rVV10 run on VZr2Se5S in Cm finished: magnetization M = 0.12 μB/atom
rMS-RPBEl run on TaV2Mo5 in I4/mmm, in the TaNb2Mo5 lattice finished: calculated E_g = 0.00 eV
HISS+SOC run on In5AlAs2Sb4 in P3m1 (remark: doubtful: so small a gap may close between the k-points) finished: calculated E_g = 0.10 eV
HSE06+D3 run on TeSe2 in C2, [010] axis strained uniaxially by -2% (remark: without LO-TO splitting) finished: highest optical phonon frequency at Γ = 239 cm-1
HSE12s run on Pd2AuAl3 in P4/mmm finished: calculated E_g = 0.00 eV
HSE06 run on Au3TaSSe3 in R3m (remark: doubtful: it includes the strain energy of another functional's geometry) finished: E_form = -0.42 eV/atom
r²SCAN run on Zr2Pt2GaSb in I-42d, [110] axis strained uniaxially by +1.6% (remark: doubtful) finished: direction-averaged optical dielectric constant = 16.24, direction-averaged n(0) = 4.030
r²SCAN run on Ba3CoO6 in C2/m, in the Ba3IrO6 lattice (remark: without LO-TO splitting) finished: highest optical phonon frequency at Γ = 616 cm-1